Calculated properties

When gaseous IrCp(C2H4)(CO)⁻ (doublet, anion of: carbonyl(cyclopentadienyl)(ethylene)iridium) is calculated with ωB97X-D3(BJ) (remark: the ion is at best metastable), the Hirshfeld charge on the Ir atom is 0.09 e, the Hirshfeld charge on the cyclopentadienyl ligand is -0.38 e, the Hirshfeld charge on the ethylene ligand is -0.32 e, the Hirshfeld charge on the carbonyl ligand is -0.40 e, the Hirshfeld spin population on the Ir atom is 0.29 and the Hirshfeld spin population on the cyclopentadienyl ligand is 0.12.

When gaseous IrO(OH)2⁻ (singlet, anion of: dihydroxooxoiridium) is calculated with ωB97X-D3(BJ) (remark: a ground state's spin is unsure), the Hirshfeld charge on the Ir atom is 0.03 e, the Hirshfeld charge on the lone O on the central Ir is -0.41 e and the Hirshfeld charge on each hydroxo ligand is -0.31 e.